According to DFT (r2SCAN), Al on C's site next to a vacancy of C in C (space group Fd-3m) (in its lowest form at each charge) has a relaxation volume (charge -2, Fermi level at the valence band top) of 5.0 Å³, a relaxation volume (charge -2, Fermi level at the conduction band bottom) of 3.3 Å³, a slope of the formation energy with tensile biaxial strain in the (001) plane (charge -2, Fermi level at the valence band top, minimum over orientations) of -289 meV/%, a slope of the formation energy with tensile biaxial strain in the (001) plane (charge -2, Fermi level at the valence band top, maximum over orientations) of -229 meV/%, a slope of the formation energy with tensile strain under uniaxial stress along [110] (charge -2, Fermi level at the valence band top, minimum over orientations) of -297 meV/% and a slope of the formation energy with tensile strain under uniaxial stress along [110] (charge -2, Fermi level at the valence band top, maximum over orientations) of 13 meV/%.
According to DFT (r2SCAN), Ge(Si) in WSi₂ (tungsten disilicide) (space group I4/mmm, #139) has a relaxation volume (225-site supercell) of 2.4 Å³, a distance from the defect atom to the nearest Si atom of 2.61 Å and a Bader charge of the Ge defect atom of -0.19 e.
At the DFT (r2SCAN) level, N(O)-F(O) in HfO₂ (hafnium dioxide) (space group Pca2₁, #29) (minimum-energy configuration at every charge state) (remark: not checked against measurements) shows a relaxation volume (charge +1, Fermi level at the valence band top) of 2.4 Å³ and a relaxation volume (charge +1, Fermi level at the conduction band bottom) of 4.2 Å³.
At the DD-r2SCAN level, Vac(P) in GaP (gallium(III) phosphide) (minimum-energy configuration at every charge state) (remark: not checked against measurements) shows a relaxation volume (charge +3, Fermi level at the valence band top) of 21.0 Å³, a relaxation volume (charge +3, Fermi level at the conduction band bottom) of 12.4 Å³, a slope of the formation energy with tensile biaxial strain in the (001) plane (charge +3, Fermi level at the valence band top) of -136 meV/% and a slope of the formation energy with tensile strain under uniaxial stress along [110] (charge +3, Fermi level at the valence band top) of -67 meV/%.